Calculated properties

compound; functional; valence band offset (MnPS3 relative to InGaO3) [eV]; conduction band offset (MnPS3 relative to InGaO3) [eV]
C2/m MnPS3(001) on P63/mmc InGaO3(0001); r²SCAN+rVV10 with HSE06 band edges; 1.38; 1.07